Calculated properties

## amorphous ternary oxide containing indium and gallium in a mole ratio of 3 to 1, In atom (bonded to 5 O; to 6 O without the defect; 2.33 Å from the defect) at an O vacancy (charge 0; the missing O was bonded to 3 In and 1 Ga; nearest metals Ga at 1.6 Å, In at 2.0 Å, In at 2.3 Å, In at 2.7 Å and Ga at 3.4 Å)
LAK on r2SCAN geometries results
remark: such values missed their lab check, which had only other elements; a learned potential made the glass; it may ionize in a larger cell
nuclear quadrupole interaction constant C_Q(¹¹⁵In): 166 MHz

## amorphous In-Zn oxide (In:Zn = 1:3), In atom (with a share of the trapped electrons; neighbours O at 2.15, 2.15, 2.23 and 2.34 Å; nearest metal Zn at 2.70 Å; 2.08 Å from the defect) at an O vacancy (charge 0; the missing O was bonded to 2 In and 1 Zn; nearest metals Zn at 1.2 Å, In at 1.9 Å, In at 2.1 Å, Zn at 3.2 Å and Zn at 3.4 Å)
LAK on r2SCAN geometries results
remark: such values missed their lab check, which had only other elements; a learned potential made the glass
nuclear quadrupole interaction constant C_Q(¹¹⁵In): -228 MHz
asymmetry parameter η of the electric field gradient tensor: 0.26

## amorphous In-Zn oxide (In:Zn = 5:1), In atom (bonded to 6 O at 2.04 to 2.39 Å), defect-free, quenched sample 5
HSE06 on r2SCAN geometries results
remark: such values missed their lab check, which had only other elements; a learned potential made the glass
nuclear quadrupole interaction constant C_Q(¹¹⁵In): -342 MHz

## amorphous In-Ga-Zn oxide (In:Ga:Zn = 1:2:1), In atom (bonded to 5 O; 3.24 Å from the defect) at an O vacancy (charge +2; the missing O was bonded to 1 In and 2 Ga; nearest metals Ga at 2.1 Å, Ga at 2.3 Å, In at 3.2 Å, In at 3.4 Å and Ga at 3.5 Å)
HSE06 on r2SCAN geometries results
remark: such values missed their lab check, which had only other elements; a learned potential made the glass; the structure isn't a minimum in HSE06; includes a lasting rearrangement of the glass
nuclear quadrupole interaction constant C_Q(¹¹⁵In): 344 MHz